First-principles data

PBEsol gives rhombohedral VIr₂Si₃ (vanadium iridium silicide) [R3m, No. 160] a volume of 15.3 Å³ per atom. SG4 predicts that tetragonal ordered InSe₀.₅S₀.₅ [P4/nmm, No. 129] (periodic 4/4 multilayer) has a volume of 23.1 Å³ per atom. r²SCAN+rVV10 gives orthorhombic intermetallic CaCo₂Ga₂ [Fddd, No. 70] a volume of 16.8 Å³ per atom. PET-MAD-S 1.6 (machine-learned potential) gives orthorhombic NbMoAs₂ (niobium molybdenum arsenide) [Imm2, No. 44] (periodic 1/1 multilayer) a volume of 16.9 Å³ per atom. PBEsol predicts that tetragonal intermetallic TiMnCo₄Sn₂ [P4/nmm, No. 129] (periodic 2/2 multilayer) has a volume of 13.2 Å³ per atom. PBEsol predicts that rhombohedral Hf₂CTe [R3m, No. 160] has a volume of 17.0 Å³ per atom. PBEsol predicts that CaCe3Se4 [Cmmm] has a volume of 25.1 Å³ per atom. PBEsol gives orthorhombic intermetallic Zr₄TaWAu₂ [Pmma, No. 51] (periodic 2/2 multilayer) a volume of 19.1 Å³ per atom.